Ni2SnSb (Pmmn), Al replacing Sb, 1 in 8
functional: vdW-DF2
remark: doubtful: it includes the strain energy of another functional's geometry
substitution energy: -0.77 eV

monoclinic LaTaO4 (P21/c), Si substituting for O (site 4 of 4), 1 in 16
functional: SevenNet-l3i5 (machine-learned potential)
substitution energy: 6.95 eV